Calculated properties

DFT (r2SCAN) predicts that the (11-20) surface of FeCoNi2 (space group P-3m1) (7.4 Å film) has a calculated band gap of 0.00 eV.

HSE06+D3(BJ) predicts that an atomically thin sheet of PbCdBr2I2 (space group C2/m, monoclinic) (1 ML) has a calculated band gap of 3.57 eV.

N12-SX predicts that a (001) film of Tl2ZrBr6 (about 12 Å thick (on the ordered crystal's own axes)) has a calculated band gap of 3.66 eV.

HSEsol predicts that a MgIn2(0 1 0) slab (space group Cm, monoclinic) (10.0 Å thick) has a calculated band gap of 0.00 eV.

HSE06+D3 gives a sheet of SiTe (space group C2) (2 layers) a calculated band gap of 1.00 eV. Experiment gives bulk SiTe (amorphous) an optical gap of 1.24 eV (mobility edge to mobility edge transition, pump-probe reflectivity).

HSE12s gives the (001) surface of Pt6Ni5P (space group Immm) (11.5 Å film) a calculated band gap of 0.00 eV.

hybrid DFT (HSE06) predicts that ordered Hf0.8Ti0.2N (space group I4/m, tetragonal) has a calculated band gap of 0.00 eV.

PBEsol+SOC predicts that NdTlSe2 (space group R-3m, rhombohedral) (remark: not the ground state) has a calculated band gap of 0.00 eV.

HISS predicts that KInGe2O6 (space group C2/c, monoclinic) has a calculated band gap of 5.42 eV.

hybrid DFT (HSE06) gives a Rh5CuAl4(1 1 0) slab (space group P4/mmm, tetragonal) (8.4 Å thick) a calculated band gap of 0.00 eV.

hybrid DFT (HSE06) predicts that MnFe3Ni (space group I4mm, tetragonal) has a calculated band gap of 0.00 eV.

DFT (r2SCAN) predicts that a (100) surface slab of NbPt3 (approximately 9 Å thick) has a calculated band gap of 0.00 eV.

DFT-PBEsol predicts that ordered BaS0.25Se0.75 (space group R-3m, rhombohedral) has a calculated band gap of 1.85 eV.

hybrid DFT (HSE06) predicts that an atomically thin sheet of ordered W0.5Mo0.5S0.5Te1.5 (space group P2_1/m, monoclinic) (2 monolayers) has a calculated band gap of 1.27 eV.

DFT (r2SCAN) gives an Y2PdGa2(0 1 0) slab (space group C2/m, monoclinic) (4.3 Å thick) a calculated band gap of 0.00 eV.

DFT-PBEsol predicts that a Sn2Te5(1 0 0) slab (space group C2/m, monoclinic) (11.7 Å thick) has a calculated band gap of 0.44 eV.